{"formula": "Ni4Pt4Cu", "sg": "I4/mmm, No. 139", "xc": "r2SCAN", "Ni 3d projected DOS at the Fermi level (states/eV per Ni atom)": 1.11, "Pt 5d projected DOS at the Fermi level (states/eV per Pt atom)": 0.73, "Cu 3d projected DOS at the Fermi level (states/eV per Cu atom)": 0.27}
{"formula": "CaMn2As2", "sg": "P-3m1, No. 164", "xc": "HSE06", "computed minimum direct band gap [eV]": 2.14}
{"formula": "Ba2Mg4Sn3Bi", "sg": "P-4m2, No. 115", "xc": "r2SCAN", "average Bader volume per Ba atom [Å^3]": 30.6, "average Bader volume per Mg atom [Å^3]": 8.6, "average Bader volume per Sn atom [Å^3]": 53.1, "average Bader volume per Bi atom [Å^3]": 44.7}
{"formula": "SeBr3Cl", "sg": "Pmn21, No. 31", "xc": "r2SCAN+SOC", "valence-band spin-splitting energy [meV]": 14, "valence-band spin-splitting strength αv [eV Å]": 0.24, "SOC-induced conduction-band spin splitting [meV]": 0.00}